{"formula": "GeAsSe", "sg": "Pnna", "case": "interstitial oxygen", "xc": "HSE", "remark": "the guest may have taken a host atom's site", "closest oxygen–germanium distance, charge state +2 [Å]": 1.80}